With r2SCAN+U+rVV10, we obtain for CoCuGeO$_{4}$ (Imma, No. 74) a largest atomic moment of 2.58 μB, a magnetisation of 0.00 T and a lead of parallel spins over the best other order of -3 meV per magnetic atom.

Calculations on Ag$_{2}$CuO$_{4}$P (C2/c, No. 15) with r2SCAN+rVV10 (remark: the magnetic order is undecided) yield a largest atomic moment of 0.66 μB, a magnetisation of 0.11 T, a size of the spin polarisation at Fermi level of 63 % and a lead of parallel spins over the best other order of 0.0 meV per magnetic atom.

With r2SCAN+U, we obtain for MnO$_{5}$ScTi (Pbca, No. 61) a largest atomic moment of 3.31 μB, a magnetisation of 0.48 T and a lead of parallel spins over the best other order of 1 meV per magnetic atom.

Calculations on Ca$_{6}$Mn$_{7}$NaTe$_{14}$ (P$\bar{3}$, No. 147) with DFT-r2SCAN yield a largest atomic moment of 4.54 μB, a magnetisation of 0.35 T, a size of the spin polarisation at Fermi level of 99 % and a lead of parallel spins over the best other order of -11 meV per magnetic atom.

With DFT-r2SCAN, we obtain for CrNO$_{4}$PV (C2, No. 5) a largest atomic moment of 2.26 μB, a magnetisation of 0.00 T and a lead of parallel spins over the best other order of -110.6 meV per magnetic atom.

Calculations on Br$_{2}$Mn$_{2}$S (R3m, No. 160) with r2SCAN+rVV10 yield a largest atomic moment of 4.37 μB, a magnetisation of 0.00 T and a lead of parallel spins over the best other order of -99.6 meV per magnetic atom.

Calculations on CoPd$_{5}$Si$_{2}$ (P$\bar{1}$, No. 2) with DFT-r2SCAN (remark: the magnetic order is undecided) yield a largest atomic moment of 1.69 μB, a magnetisation of 0.17 T, a size of the spin polarisation at Fermi level of 16 % and a lead of parallel spins over the best other order of 3 meV per magnetic atom.

With DFT-r2SCAN, we obtain for Mn2Fe2Co (R3m) a largest atomic moment of 3.26 μB, a magnetisation of 0.00 T and a size of the spin polarisation at Fermi level of 0.00 %.

With DFT-r2SCAN, we obtain for Co$_{3}$LiMgSn$_{3}$ (P$\bar{3}$m1, No. 164) a largest atomic moment of 1.44 μB, a magnetisation of 0.00 T, a size of the spin polarisation at Fermi level of 0.00 % and a lead of parallel spins over the best other order of -8.9 meV per magnetic atom.

Calculations on C$_{5}$Mn$_{2}$V$_{4}$ (R$\bar{3}$m, No. 166) with DFT-r2SCAN yield a largest atomic moment of 2.16 μB, a magnetisation of 0.00 T, a size of the spin polarisation at Fermi level of 0.00 % and a lead of parallel spins over the best other order of -16.1 meV per magnetic atom.

With DFT-r2SCAN, we obtain for InMo$_{3}$N$_{5}$ (Pmm2, No. 25) a largest atomic moment of 0.16 μB, a magnetisation of 0.01 T, a size of the spin polarisation at Fermi level of 24 % and a lead of parallel spins over the best other order of -5 meV per magnetic atom.

Calculations on Al$_{3}$MnN$_{4}$ (P3m1, No. 156) with DFT-r2SCAN (remark: the magnetic order is undecided) yield a largest atomic moment of 3.12 μB, a magnetisation of 0.00 T and a size of the spin polarisation at Fermi level of 0.00 %.

Calculations on FeGa$_{2}$Mn$_{2}$Rh$_{4}$Zr (C2/m, No. 12) with DFT-r2SCAN yield a largest atomic moment of 3.81 μB, a magnetisation of 0.00 T, a size of the spin polarisation at Fermi level of 0.00 % and a lead of parallel spins over the best other order of -30 meV per magnetic atom.

With DFT-r2SCAN, we obtain for YV6W (P-1) a largest atomic moment of 1.72 μB, a magnetisation of 0.00 T and a size of the spin polarisation at Fermi level of 0.00 %.

With DFT-r2SCAN, we obtain for CCaTi (P4/nmm, No. 129) (remark: the magnetic order is undecided) a largest atomic moment of 0.08 μB and a magnetisation of 0.00 T.

With r2SCAN+U, we obtain for HfMnN$_{2}$ (I4$_{1}$/amd, No. 141) a largest atomic moment of 4.09 μB, a magnetisation of 0.00 T and a lead of parallel spins over the best other order of -36 meV per magnetic atom.